Calculated properties

Compound, Symmetry, System, Theory, Remark, Specific surface energy [J/m^2]
CoLaZn(10-10), P-62m, t_film = 12.1 Å, DFT-HSE06, doubtful: it includes the strain energy of another functional's geometry, 1.02
AlBaPdZn(11-20), R3m, t_film = 4.4 Å, DFT (LDA), doubtful: it includes the strain energy of another functional's geometry, 1.00
VMo2B2, P4/mbm, "(101) surface, 6.9 Å film", DFT-r2SCAN, -, 3.69
Hf5Bi4, I4/m, "(001) surface, 5.7 Å film", DFT-PBEsol, -, 1.28
Al2In3Sb5(100), I-4m2, t_film = 9.0 Å, rMS-RPBEl, doubtful: it includes the strain energy of another functional's geometry, 0.40
CSiV3(001), Pnma, t_film = 5.6 Å, DFT-PBEsol, -, 3.04
Ir2LaZr2(100), I4/mmm, t_film = 6.8 Å, BEEF-vdW, doubtful: it includes the strain energy of another functional's geometry, 1.62
AuCaSnY(110), F-43m, t_film = 7.8 Å, DFT (LDA), doubtful: it includes the strain energy of another functional's geometry, 0.86
Ag3In3Zn(0001), P63/mmc, t_film = 8.9 Å, DFT-PBEsol, -, 0.81
Cl6CrRbV(11-20), P312, t_film = 12.4 Å, DFT (LDA), doubtful: it includes the strain energy of another functional's geometry, 0.44
Cd3S2Te(11-20), P3m1, t_film = 4.3 Å, DFT-HSE06, -, 0.22
D03 Ta3W(110), Fm-3m, t_film = 4.6 Å, optB88-vdW, doubtful: it includes the strain energy of another functional's geometry, 2.74